We ran PET-OMat-S (machine-learned potential) on W₆Se₃S [Amm2, orthorhombic] (remark: doubtful: it includes the strain energy of another functional's geometry) and found that its excess enthalpy over a mechanical mixture of I4/mmm W₃S₂ and I4/mmm W₃Se₂ is 3.703 meV atom⁻¹.